Calculated properties

Compound  Space group  Method  Remark  Bulk over shear modulus  Longitudinal sound speed [km/s]  Transverse sound speed [km/s]  Mean sound speed [km/s]  Debye temperature [K]  Minimum lattice thermal conductivity [W/(m K)]
Au4Pd4Pt  I4/mmm, no. 139  r²SCAN  metallic, and in good metals electrons carry most of the heat  3.86  3.87  1.70  1.92  226  0.63